Simulation summary

Crystal & Space group & Case & Functional & Calculated band gap [eV] \\
\hline
tetragonal SnPb$_3$O$_4$ & I4mm & nanosheet, 2 layers & r2SCAN & 1.81 \\